Computed values

Task: estimate the r²SCAN+rVV10 result for GaCl₂ in Pnna.
Answer: mean Bader charge (Ga) 1.22 e and mean Bader charge (Cl) -0.61 e

Task: estimate the r²SCAN result for YRh4In6 in I-42m.
Answer: mean Bader charge (Y) 1.71 e, mean Bader charge (Rh) -0.97 e and mean Bader charge (In) 0.36 e

Q: What does r²SCAN give for BaNi₃Ga₂ in C2/m?
A: The mean Bader charge (Ba) is 1.20 e, the mean Bader charge (Ni) is -0.37 e and the mean Bader charge (Ga) is -0.04 e.

Task: estimate the r²SCAN result for Ti₈Co₂Bi in C2/m.
Answer: mean Bader charge (Ti) 0.78 e, mean Bader charge (Co) -2.35 e and mean Bader charge (Bi) -1.55 e

Q: What does r²SCAN+rVV10 give for Ba2SrIr in Immm?
A: The mean Bader charge (Ba) is 0.85 e, the mean Bader charge (Sr) is 0.54 e and the mean Bader charge (Ir) is -2.25 e.

Q: What does r²SCAN give for Zr₅Pd₄Zn in P4/mmm?
A: The mean Bader charge (Zr) is 1.41 e, the mean Bader charge (Pd) is -1.51 e and the mean Bader charge (Zn) is -1.00 e.

Task: estimate the r²SCAN result for Ca2Pd3InGa4 in P-4m2.
Answer: mean Bader charge (Ca) 1.43 e, mean Bader charge (Pd) -1.02 e, mean Bader charge (In) 0.05 e and mean Bader charge (Ga) 0.04 e

Task: estimate the r²SCAN result for Rh5IrGa6 in Immm.
Answer: mean Bader charge (Rh) -0.64 e, mean Bader charge (Ir) -1.01 e and mean Bader charge (Ga) 0.70 e

Task: estimate the r²SCAN result for CaIrTeO₆ in P3̄1c.
Answer: mean Bader charge (Ca) 1.68 e, mean Bader charge (Ir) 1.83 e, mean Bader charge (Te) 3.30 e and mean Bader charge (O) -1.13 e

Q: What does r²SCAN+rVV10 give for C9H4CoN2O4 in P21/c?
A: The mean Bader charge (Co) is 1.40 e, the mean Bader charge (C) is 0.59 e, the mean Bader charge (O) is -1.26 e, the mean Bader charge (N) is -1.34 e and the mean Bader charge (H) is 0.24 e.

Task: estimate the r²SCAN+rVV10 result for Cd3In2S6 in R3.
Answer: mean Bader charge (Cd) 0.91 e, mean Bader charge (In) 1.35 e and mean Bader charge (S) -0.91 e

Q: What does r²SCAN+rVV10 give for DySBr in Pmmn?
A: The mean Bader charge (Dy) is 1.99 e, the mean Bader charge (S) is -1.31 e and the mean Bader charge (Br) is -0.69 e.